Task: estimate the r2SCAN+rVV10 result for the band of the rock of CH3 bonded to Si (the highest in wavenumber of 3 such; 3 modes per cell) at the reacting site after the step SiHMe3 → SiMe3* + H* on pristine Ir(111) (A_cell = 1.0 nm²) (remark: not checked against measurements; the product may have lower forms).
Answer: infrared intensity (per cell, field normal to the surface) 70 km/mol

Task: estimate the ωB97M-V//ωB97X-D3(BJ) result for the gas-phase ion-pair formation e⁻ + Cr(CO)4(CNMe) → Cr(CO)3(CNMe)⁻ + CO⁺ + e⁻ (CNMe: methyl isocyanide) (remark: not checked against measurements).
Answer: thermochemical threshold energy at 0 K 14.65 eV

Q: What does r2SCAN ΔSCF give for an O atom (of a hydroxyl; neighbours Zn at 2.00 Å (which has 3 O), In at 2.08 Å (6 O); H at 0.967 Å; 0.97 Å from the defect) at interstitial H (charge -1; as a hydroxyl; nearest metals Zn at 2.5 Å, In at 2.5 Å, Zn at 2.5 Å, In at 2.6 Å and Zn at 2.6 Å) in melt-quenched amorphous InGaZnO₄ (quench rate 3 K/ps) (remark: a learned potential made the glass; it may ionize in a larger cell; metals trap two of the electrons, and in HSE06 such forms are almost never as stable as charge +1; includes a lasting rearrangement of the glass; without the cell's charged background, about 0.2 eV higher per unit of positive charge)?
A: The core-level O 1s binding-energy shift (relative to its element's mean in the defect-free film) is 0.61 eV.

Q: What does r2SCAN+rVV10//rev-vdW-DF2 give for the surface dissociation step CH₂NH₂* + * → CHNH₂* + H* on Al/Ru-terminated RuAl(110) (remark: the same calculation in rev-vdW-DF2 missed its lab check; the slab's lower magnetic state isn't used)?
A: The activation barrier from the adsorbed reactant is 0.23 eV.

Task: estimate the DFT-r2SCAN result for nickel impurity at the (101̄3)[12̄10] symmetric tilt boundary in hexagonal close-packed ruthenium (0.67 nm² per solute atom) (remark: this method missed its lab check).
Answer: segregation energy from a substitutional site in bulk Ru (negative if bound) (most stable site) -0.45 eV

Q: What does r2SCAN + T-matrix and Boltzmann transport give for Se_N in β-Si₃N₄ (N position 2c on the triad axis, defect charge -1, carrier–phonon scattering omitted, orientation-averaged) (remark: this method missed its lab check on dopants that give free carriers; the defect's scattering is probably a little low; may not be converged in the phonon mesh; this method makes the pure crystal's conductivity far too high; a defect's relative effect may be much too large)?
A: The threshold defect concentration (lowering the lattice thermal conductivity at 300 K by 10%) is 2.8e+18 cm⁻³ and the threshold defect concentration (lowering the lattice thermal conductivity at 300 K by 50%) is 4.4e+19 cm⁻³.

Q: What does r2SCAN on HSE06 geometries give for the F_O–Ga_Zr center in monoclinic ZrO₂ (charge +1, spin 1/2, on the O site with 3 Zr at a mean 2.09 Å, about C1 symmetry, nucleus: F with 2 Zr at 2.10 to 2.12 Å and 1 Ga at 2.40 Å, part of the defect, 2.78 Å from the atom with the most spin) (remark: a lower, rearranged state exists; in a test radical the isotropic part was over 25% off the all-electron value)?
A: The isotropic ¹⁹F hyperfine coupling a is -5.52 MHz and the axial ¹⁹F hyperfine coupling b (A∥ = a + 2b) is 3.81 MHz.

Task: estimate the DFT-r2SCAN result for BAs (F-43m) with Te on 6.25% of the As sites (2.3×10²¹ cm⁻³) (periodic array of neutral dopants, at the undoped r2SCAN lattice, no spin-orbit coupling) (remark: not checked against measurements).
Answer: Fermi level above the conduction band edge 0.439 eV

Q: What does DFT (LDA) give for perovskite CaTiO3 with 1 La for Ca and 1 K for Ca in 8 formula units (lowest arrangement found, stress-free, space group R3, pseudocubic axes a ≤ b ≤ c) (remark: the same calculation in PBEsol on the r2SCAN+rVV10 structure missed its lab check)?
A: The optical permittivity along a is 6.06, the optical permittivity along b is 6.06 and the optical permittivity along c is 6.06.

Q: What does HSE06 on r2SCAN geometries give for an O atom (bonded to 2 In, 1 Ga and 1 Zn; 3.40 Å from the defect) at an O vacancy (charge 0; the missing O was bonded to 2 In and 2 Ga; nearest metals Ga at 1.6 Å, In at 1.8 Å, In at 2.5 Å, Ga at 2.8 Å and Zn at 2.9 Å) in amorphous 2:3:1 indium-gallium-zinc oxide (remark: such values missed their lab check; a learned potential made the glass)?
A: The quadrupole coupling C_Q of ¹⁷O is 2.04 MHz.

Task: estimate the DFT-r2SCAN result for an O atom (bonded to 1 In and 2 Ga; 3.23 Å from the defect) at an O vacancy (charge +2; the missing O was bonded to 2 In and 1 Ga; nearest metals In at 2.2 Å, Ga at 2.8 Å, In at 3.0 Å, Zn at 3.2 Å and Ga at 3.3 Å) in amorphous 1:3:2 indium-gallium-zinc oxide (remark: not checked against measurements; a learned potential made the glass; without the cell's charged background, about 0.2 eV higher per unit of positive charge; with the core hole its sign may differ).
Answer: initial-state O 1s binding-energy shift (relative to its element's mean in the defect-free film) -0.09 eV and initial-state O 1s binding-energy shift (relative to the same atom without the defect) -0.13 eV

Task: estimate the r2SCAN+rVV10 result for a gain peak (mostly the symmetric C-H stretch of CH3 bonded to Si) in the infrared difference spectrum (after less before, reacting groups only, field normal to the surface, 20 cm-1 line width) of the step O-H* + O-SiMe2(NMe2)* → (O)2SiMe2* + HNMe2 (earlier: SiMe2(NMe2)2 binds at O-H and loses NMe2 as HNMe2) on OH-terminated α-Al₂O₃(0001) with 15.3 bridging OH nm⁻² (A_cell = 1.4 nm²) (remark: not checked against measurements; the product may have lower forms).
Answer: infrared intensity gained (per cell, as that of one line of the same height) 11 km/mol

Q: What does r2SCAN-D4//ωB97X-D3(BJ) give for the reactant complex of the gas-phase reaction MoCp2 + Si(NH2)(OSiH3)3 → MoH(NHSi(OSiH3)3)Cp2 (triplet; second reactant: a molecular model of an amino group on oxide; surface modeled: silicon oxynitride) (remark: not checked against measurements)?
A: The enthalpy at 298 K relative to the separated reactants is -30.5 kJ/mol.

Q: What does LAK on r2SCAN geometries give for an In atom (bonded to 5 O; to 6 O without the defect; 2.51 Å from the defect) at an O vacancy (charge +2; the missing O was bonded to 4 In; nearest metals In at 2.5 Å, In at 2.6 Å, In at 2.7 Å, In at 2.8 Å and Ga at 2.9 Å) in amorphous In-Ga-O with In:Ga = 3:1 (remark: such values missed their lab check, which had only other elements; a learned potential made the glass)?
A: The quadrupole coupling C_Q of ¹¹⁵In is -364 MHz.

Task: estimate the LC-ωPBE-D3(BJ)/SMD//B3LYP-D4 result for the aqueous cleavage of the Si-O bond of Si(OH)3-OAl(OH)3⁻ (a cluster model of a silicate of Al) by H3PO4 (3 further explicit waters, etchant at 1 mol/L, an alternative to the lowest path found, associative path) (remark: this method missed its lab check; the metal has fewer neighbors than in many solids, so may react far more easily than its film; the metal may hold too few waters; forms with a further bridge, which can be much lower, were left out).
Answer: Gibbs energy barrier at 25 °C (largest rise from the reactants or any minimum reached first) 74.3 kJ/mol

Task: estimate the r2SCAN ΔSCF on r2SCAN+rVV10 geometries result for a C atom (bonded to 3 H and C; one of 2 alike) of intact adsorbed acetylacetone (enol) on (0001) face of hexagonal-phase La₂O₃ after hydroxylation, with OH at an areal density of 10.0 nm⁻² (at a coverage of 0.83/nm²) (remark: not checked against measurements; one of several forms of this termination; the surface is metastable, as it has a lower form; at best metastable, as a reacted form is lower; a bond of the surface opens; a little less sure, as it converged slowly).
Answer: core-level C 1s binding-energy shift (relative to C bonded to 3 H and C in gaseous Hacac, a mean over 2 such atoms) -2.42 eV and final-state (screening) part of the C 1s shift (relative to C bonded to 3 H and C in gaseous Hacac, a mean over 2 such atoms) -1.25 eV